Calculated properties

| Crystal | Space group | Functional | Volume [Å³ per atom] |
|---|---|---|---|
| PdAu5Cu8 | Cmmm | EAM (force field) | 14 |
| Ga3PSb2 | P3m1 | PET-OMat-S (machine-learned potential) | 27 |